[r2SCAN+D3(BJ)-ATM] Hf3SnO8 (I-42m), +1.2% biaxial strain in the (001) plane: calculated min. direct gap = 4.335 eV
[optB88-vdW] SnPb₃F₄Br₄ (No. 8) (remark: doubtful: the cells may differ in a second way, such as a distortion that only some of them made, so their differences needn't come from the stated change): calculated band gap = 2.84 eV
[r2SCAN meta-GGA] SnHg₂MgTe₄ (No. 82): formation energy per atom = -0.32 eV atom⁻¹
[DFT (PBEsol)] CoAl2 (P-62m): calculated band gap = 0.00 eV